## H atom adsorbed on Ru(0001) at a CO precoverage of 7.9 nm⁻², in-plane cell area 1.02 nm²
rev-vdW-DF2 results
shortest interfacial H–Ru bond, adsorbate H to surface Ru: 1.89 Å